Within PET-MAD-S 1.6 (machine-learned potential), Au6AgPd in No. 65 (fixed Au6LiAg cell) is found to have a frequency of the lowest Γ-point optical mode (negative values denote imaginary frequencies) of 54.24 cm⁻¹.
Within AM05, CdCN2 in R-3m is found to have an average DOS within approximately ±0.2 eV of the Fermi level of 0.252 states/eV per atom and an average electron speed at the Fermi level of 3.839 10⁵ m/s.
In2NSb in No. 160 was studied in PET-MAD-S 1.6 (machine-learned potential), where its cell volume per atom equals 22.3 Å3/atom.
Within WC, Cd2HgZnS4 in No. 25 is found to have a calculated E_gap of 0.81 eV.
Within mBEEF, Ba2Zn2SiIn in No. 187 is found to have a cell volume per atom of 30.3 Å3/atom.
Within DFT-LDA, CsK2InCl6 in R3 (-1% biaxial strain in the (0001) plane) is found to have a cell volume per atom of 30.7 Å3/atom.
W2SeS2Te in P1 was studied in r2SCAN+D3(BJ), where its harmonic mean of the directional hole effective masses equals 0.876 m_0, its frequency of the highest optical mode at Γ in the computed cell equals 403.8 cm⁻¹ and its ΔE_mix vs. Cm W2S3Te and Cm W2Se3Te equals 4.679 meV/atom.
Within mBJ, MgS (magnesium sulfide) in No. 136 (under biaxial strain of +1% in the (110) plane) is found to have a calculated lowest direct bandgap of 4.983 eV.
AlGa3N4 in No. 38 was studied in MACE-MPA-0 (machine-learned potential), where its frequency of the highest optical mode at Γ in the computed cell equals 727.2 cm⁻¹ and its ΔE_mix vs. P42/mnm GaN and P42/mnm AlN equals -0.349 meV/atom.
Within DFT (PBEsol), Al5As4Sb in No. 82 (-1.6% axial strain in the [001] direction) (remark: without LO-TO splitting) is found to have a highest optical phonon frequency at Γ of 350 cm⁻¹.
Ba2AuAs in R3m was studied in GW (G0W0@r2SCAN), where its calculated E_gap equals 1.15 eV.
Within LAK, LiZrPtGa in No. 216 (under biaxial strain of +4.5% in the (001) plane) is found to have a cell volume per atom of 16.8 Å3/atom.